{"formula": "Ta₂V₃Si", "sg": "P6₃/mmc, no. 194", "xc": "PBEsol + spin-orbit coupling", "temperature coefficient of resistivity at 300 K [% per K]": 0.38, "resistivity ρ at T = 77 K [μΩ·cm]": 8.7, "8 nm wire resistivity at 300 K along the best of three axes [μΩ·cm]": 61, "current-weighted MFP at 300 K [nm]": 2.1, "Drude scattering time τ at 300 K [fs]": 6.3, "Wiedemann–Franz electronic thermal conductivity at 300 K [W/(m K)]": 11}
{"formula": "NbPdSi", "sg": "Pnma, no. 62", "xc": "DFT-r2SCAN", "temperature coefficient of resistivity at 300 K [% per K]": 0.37, "resistivity ρ at T = 77 K [μΩ·cm]": 12, "8 nm wire resistivity at 300 K along the best of three axes [μΩ·cm]": 89, "current-weighted MFP at 300 K [nm]": 2.7, "Drude scattering time τ at 300 K [fs]": 7.9, "Wiedemann–Franz electronic thermal conductivity at 300 K [W/(m K)]": 9.5}
{"formula": "Nb₃Se₄", "sg": "P6₃/m, no. 176", "xc": "DFT-r2SCAN", "temperature coefficient of resistivity at 300 K [% per K]": 0.36, "resistivity ρ at T = 77 K [μΩ·cm]": 63, "8 nm wire resistivity at 300 K along the best of three axes [μΩ·cm]": 150, "current-weighted MFP at 300 K [nm]": 1.3, "Drude scattering time τ at 300 K [fs]": 4.4, "Wiedemann–Franz electronic thermal conductivity at 300 K [W/(m K)]": 1.9}
{"formula": "CsCl-type ZrRu", "xc": "DFT-r2SCAN", "temperature coefficient of resistivity at 300 K [% per K]": 0.37, "resistivity ρ at T = 77 K [μΩ·cm]": 0.76, "8 nm wire resistivity at 300 K along the best of three axes [μΩ·cm]": 30, "current-weighted MFP at 300 K [nm]": 36, "Drude scattering time τ at 300 K [fs]": 35, "Wiedemann–Franz electronic thermal conductivity at 300 K [W/(m K)]": 120}